Computed values

* W3Rh (space group Pm-3n, #223): WC density of states within about 0.2 eV of the Fermi level 1.119 states/eV per atom